Simulation summary

The 13 O atoms (those within 4 Å of the defect) at an O vacancy (charge +2; the missing O was bonded to 1 In, 1 Ga and 2 Zn; nearest metals Ga at 2.4 Å, In at 2.5 Å, Zn at 2.5 Å, Zn at 2.8 Å and Ga at 3.2 Å) in amorphous InGaZnO4 of low density (5.53 g/cm³) was studied in DFT-r2SCAN (remark: not checked against measurements; a learned potential made the glass; without the cell's charged background, about 0.2 eV higher per unit of positive charge), where its average defect-induced change in the initial-state O 1s binding energy of the same atoms equals 0.36 eV.